Computed values

| formula | case | method | remark | log10 of the rate constant of the reaction from the adsorbed state in s⁻¹ (400 °C) |
|---|---|---|---|---|
| amorphous SiO2 surface with an OH density of 4.1 nm⁻² | reaction O-H* + MoO2Cl2 → O-MoO2Cl* + HCl at a full inhibitor layer of phenylphosphonic acid (bound by PhPO3H2 + OH* → PC6H6O3* + H2O; 3.4 per nm²), 1.45 nm² cell, gas at 10 Pa | transition-state theory on rev-vdW-DF2//r2SCAN+rVV10 | not checked against measurements; a higher saddle may lie on the way; a surface atom is drawn up, over an unknown barrier; an unconfirmed saddle; one patch of a glass that a learned potential made; the slab has a lower form; with estimated vibrations | -5.0 |